compound, symmetry, system, functional, remark, surface formation energy [J/m²]
rubidium platinum arsenide Rb4PtAs2, R-3m, "(11-20) slab, 14.5 Å film", r2SCAN, -, 0.29
hafnium nickel phosphide HfNi4P2, P42/mnm, "(001) slab, 3.5 Å film", HSE06, doubtful: it includes the strain energy of another functional's geometry, 2.00